Computed values

Calculations on the point defect Zr_Sc in ScPdNi4 in F-43m (site fraction 1/4) with r2SCAN yield a unit-cell edge length a of 6.711 Å, a mean dopant-site bond length (CN = 16) of 2.814 Å and a volume change per atom of 0.242 %.
With r2SCAN, we obtain for NbW2Ge2Si4 in I4mm a unit-cell edge length a of 3.264 Å, a length of lattice vector c of 24.20 Å, a D_calc of 9.252 g/cc, an average nearest-neighbor distance of 2.626 Å and a minimum interatomic distance of 2.578 Å.
With r2SCAN, we obtain for the point defect Sb_Sn (site 2 of 3) in Ba2Rh3IrSn4 in P-4m2 (site fraction 1/16) a unit-cell edge length a of 4.615 Å, a length of lattice vector c of 10.94 Å, a mean dopant-site bond length (CN = 4) of 2.663 Å and a volume change per atom of -0.040 %.
With r2SCAN, we obtain for the point defect Ru_Al (site 1 of 3) in WAl5 in P6322 (site fraction 1/40) a unit-cell edge length a of 4.871 Å, a length of lattice vector c of 8.792 Å, a mean dopant-site bond length (CN = 12) of 2.759 Å and a volume change per atom of -0.350 %.
Calculations on Ba substituting for Cs in Cs2MgSnTe4 in I-42m (1 in 8) with r2SCAN yield a unit-cell edge length a of 9.119 Å, a length of lattice vector c of 7.543 Å, a mean dopant-site bond length (CN = 10) of 3.798 Å and a volume change per atom of -2.817 %.
With HSE06, we obtain for Sb substituting for Te (4-fold site) in BaMgTe2O7 in Ama2 (1 in 12) a unit-cell edge length a of 5.571 Å, a length of lattice vector b of 15.43 Å, a length of lattice vector c of 7.299 Å, a mean dopant-site bond length (CN = 4) of 1.983 Å and a volume change per atom of 0.299 %.
With PBEsol, we obtain for the point defect O_C in Mn23C6 in Fm-3m (site fraction 1/6) (remark: doubtful) a unit-cell edge length a of 10.27 Å, a mean dopant-site bond length (CN = 8) of 2.105 Å and a volume change per atom of 0.907 %.
Calculations on the point defect Au_Pt (4-fold site) in La2CoPt3Ge4 in C222 (site fraction 1/9) with PBEsol yield a unit-cell edge length a of 6.078 Å, a length of lattice vector b of 6.088 Å, a length of lattice vector c of 10.08 Å, a mean dopant-site bond length (CN = 4) of 2.539 Å and a volume change per atom of 0.625 %.